Calculated properties

HSE06 predicts that orthorhombic K2MgSnO4 (space group Pca2_1, orthorhombic) has a net magnetic moment of 0.0 μB per atom. r2SCAN gives ZrTiSi3Se (space group Cmcm) a net magnetic moment of 0.0 μB per atom. r²SCAN+rVV10 gives trigonal SrTh2GeBiSb (space group P3m1, trigonal) a net magnetic moment of 0.0 μB per atom. r2SCAN gives trigonal Zr4In2GaN2 (space group P3m1, trigonal) a net magnetic moment of 0.0 μB per atom. r2SCAN predicts that tetragonal Al2PI3 (space group I-42d, tetragonal) has a net magnetic moment of 0.0 μB per atom. r2SCAN predicts that orthorhombic Cu2SbTe2 (space group Pnma, orthorhombic) has a net magnetic moment of 0.0 μB per atom. HSE06 gives monoclinic Li4HfZrO6 (space group C2, monoclinic) a net magnetic moment of 0.0 μB per atom. When NiMnO3 (ilmenite, R-3) is measured, the saturation moment per atom is 0.14 μB (approximate, per formula unit). HSE06 gives monoclinic NiMnO3 (space group C2/m, monoclinic) a net magnetic moment of 0.6 μB per atom. r²SCAN+rVV10 gives orthorhombic BaSr3(O2)4 (space group Cmmm, orthorhombic) a net magnetic moment of 0.0 μB per atom. r2SCAN gives LaTi3Ta3N10 (space group Amm2) a net magnetic moment of 0.0 μB per atom. r²SCAN+rVV10 predicts that monoclinic Ga14Se19 (space group C2, monoclinic) has a net magnetic moment of 0.0 μB per atom. r²SCAN+rVV10 predicts that monoclinic Ge2TeSe (space group C2/m, monoclinic) has a net magnetic moment of 0.0 μB per atom. r2SCAN gives full-Heusler Ni2ZrSn a net magnetic moment of 0.0 μB per atom. r2SCAN predicts that tetragonal Ta3W4C2 (space group I4/mmm, tetragonal) has a net magnetic moment of 0.0 μB per atom. r²SCAN+rVV10 predicts that trigonal CsCaSiTe3 (space group P-31m, trigonal) has a net magnetic moment of 0.0 μB per atom. r²SCAN+D4 gives tetragonal NbO(AsO4) (space group P4/n, tetragonal) a net magnetic moment of 0.0 μB per atom. r²SCAN+rVV10 gives HgCdAs4 (space group F222) a net magnetic moment of 0.0 μB per atom. r2SCAN predicts that orthorhombic MoGaGe (space group Fdd2, orthorhombic) has a net magnetic moment of 0.0 μB per atom. r²SCAN+rVV10 predicts that thoreaulite (SnTa2O6) has a net magnetic moment of 0.0 μB per atom. r²SCAN+rVV10 gives TlGeAsO6 (space group P2/m) a net magnetic moment of 0.0 μB per atom. r2SCAN predicts that monoclinic KZnH3 (space group C2/c, monoclinic) has a net magnetic moment of 0.0 μB per atom. r²SCAN+rVV10 gives triclinic K2SbAsF10 (space group P1, triclinic) a net magnetic moment of 0.0 μB per atom. r2SCAN predicts that tetragonal LiNb3O8 (space group P-42_1m, tetragonal) has a net magnetic moment of 0.0 μB per atom. r2SCAN gives cubic GaAlF6 (space group Fm-3m, cubic) a net magnetic moment of 0.0 μB per atom.